With DFT-r2SCAN, we obtain for ScAlN2 (Pmc21) an ε∞ of 5.37, a frequency of the softest optical mode at the Brillouin-zone center of 153 1/cm and an ω_max(Γ) with LO–TO splitting of 862 1/cm.